Calculated properties

At the PET-MAD-S 1.6 (machine-learned potential) level, SrLaCdIn (space group F-43m, No. 216) shows a lowest Γ-point phonon frequency excluding acoustic modes (imaginary reported as negative) of 61.37 cm^-1.
At the DFT-r2SCAN level, Cd2Ga2O5 (space group R3m) shows a lowest Γ-point phonon frequency excluding acoustic modes (imaginary reported as negative) of 33.92 cm^-1.
According to DFT-r2SCAN, KBiNb2O6 (space group P4mm, No. 99) has a lowest Γ-point phonon frequency excluding acoustic modes (imaginary reported as negative) of 41.61 cm^-1.
At the DFT-PBEsol level, HfZrGe2O8 (space group I-4m2, No. 119) ((100)-plane biaxial strain: +3%) shows a lowest Γ-point phonon frequency excluding acoustic modes (imaginary reported as negative) of 126.4 cm^-1, an average high-frequency dielectric constant of 4.536 and a mean long-wavelength refractive index of 2.130.
According to DFT-r2SCAN, Cd3HgS2Se2 (space group R3m, No. 160) has a lowest Γ-point phonon frequency excluding acoustic modes (imaginary reported as negative) of 22.73 cm^-1.
According to DFT-PBEsol, YScAu2Ge2 (space group P3m1, No. 156) (ε_biax = +1.6% in the (0001) plane, all other strains zero) has a lowest Γ-point phonon frequency excluding acoustic modes (imaginary reported as negative) of 66.86 cm^-1.
According to DFT-PBEsol, CsH2N (space group Cm, No. 8) ((100)-plane biaxial strain: +2%) has a lowest Γ-point phonon frequency excluding acoustic modes (imaginary reported as negative) of 24.09 cm^-1, an average high-frequency dielectric constant of 2.937 and a mean long-wavelength refractive index of 1.714.
At the DFT-PBEsol level, Pt9MgAl2 (space group P-3m1) (on the lattice of Pt9Al2Ga) shows a lowest Γ-point phonon frequency excluding acoustic modes (imaginary reported as negative) of 44.44 cm^-1.